Computed values

At the DFT-r2SCAN level, WMo7 (space group R-3m) shows a formation energy of 0.00 eV per atom. According to r²SCAN+U, Al<sub>2</sub>CrO<sub>5</sub> (space group No. 63) has a formation energy of -2.84 eV per atom. According to r²SCAN+U, In<sub>2</sub>NpI<sub>4</sub>Br<sub>2</sub> (space group No. 12) has a formation energy of -0.99 eV per atom. According to DFT-r2SCAN, Sr<sub>3</sub>YZn<sub>4</sub> (space group No. 123) has a formation energy of -0.21 eV per atom. According to DFT-r2SCAN, Ag3PbF7 (space group Cm) has a formation energy of -1.62 eV per atom. At the DFT-r2SCAN level, YPt<sub>6</sub>B<sub>2</sub> (space group No. 191) shows a formation energy of -0.75 eV per atom. At the DFT-r2SCAN level, BaNiSn<sub>3</sub> (space group No. 31) shows a formation energy of -0.41 eV per atom. At the DFT-r2SCAN level, NaTmS2 (space group R-3m) shows a formation energy of -2.16 eV per atom.